Computed values

## CH2CC* → CHCC* + H* on Mo(110)
rev-vdW-DF2 results
remark: this method missed its lab check
barrier height from the adsorbed reactant to the transition state: 0.58 eV

## reaction Ru(PhEt)(chd)* → Ru(cyclo[C(CHCH3)CHCHCHCHCH])(chd)* + H* on Ru(0001), PhEt: ethylbenzene, chd: 1,3-cyclohexadiene
r2SCAN+rVV10//rev-vdW-DF2 results
remark: the same calculation in rev-vdW-DF2 missed its lab check
barrier height from the adsorbed reactant to the transition state: 0.29 eV
transition-state level on the energy profile, with the gas-phase reactant as zero: -2.10 eV

## CF4* → CF3* + F* on Rh(211)
RPBE//rev-vdW-DF2 results
barrier height from the adsorbed reactant to the transition state: 1.54 eV
transition-state level on the energy profile, with the gas-phase reactant as zero: 1.63 eV